Computed values

Within r²SCAN, the recoil ejection of HfS from the surface of S-for-O substituted monoclinic HfO<sub>2</sub>(-111) at 6.9 atoms/nm², from an initially bare slab (kick along the outward normal to the entire HfS group with the ligands it shares with neighbours, 4 Hf–S and 1 S–Hf surface bonds, Hf 1.21 Å beneath the top atom, cell area 1.31 nm², 0 K) is found to have an average Hf-S bond length to the surface before the kick of 2.49 Å, an interatomic distance in the S–Hf bond to the surface before momentum transfer of 2.44 Å, a d(Hf-S) within the group, prior to the kick of 2.39 Å, a net Bader (AIM) charge on the group in the pre-recoil state of 1.08 e, a Bader charge on the kicked Hf atom before the kick of 2.11 e and a mean partial charge from Bader analysis on the hafnium attached to it before momentum transfer of 2.38 e.